First-principles data

[PBEsol] HfZnO3 in No. 155, +2.25% uniaxial strain along [0001], other dimensions held: hole mass (harmonic mean over directions) = 1.662 m_e, energy relative to the unstrained cell = 4.074 meV/atom, uniaxial stress, positive in tension = 5.224 GPa
[PBE] LaScAl2O6 in No. 164: hole mass (harmonic mean over directions) = 1.732 m_e
[RPBE+D3(BJ)] Ga2AlAs3 in No. 156, -2.25% biaxial strain in the (0001) plane: hole mass (harmonic mean over directions) = 0.150 m_e
[PBEsol] Sn2GeSiO8 in No. 6: hole mass (harmonic mean over directions) = 1.510 m_e, shear modulus (Hill average) = 111.8 GPa, Young's modulus (Hill average) = 286.9 GPa
[PBE] Li2PNO2 in No. 36, +3% biaxial strain in the (010) plane (remark: doubtful): hole mass (harmonic mean over directions) = 5.932 m_e
[PBEsol] Al5P4As in I-4, -2% biaxial strain in the (001) plane: hole mass (harmonic mean over directions) = 0.329 m_e, energy relative to the unstrained cell = 6.730 meV/atom, mean in-plane stress, positive in tension = -2.594 GPa
[PBEsol] InHgAsS3 in No. 9: hole mass (harmonic mean over directions) = 0.574 m_e
[PBEsol] Sc2InGaSe6 in No. 146, +1% biaxial strain in the (0001) plane (remark: doubtful: the gap is so narrow that the bands may be inverted): hole mass (harmonic mean over directions) = 0.637 m_e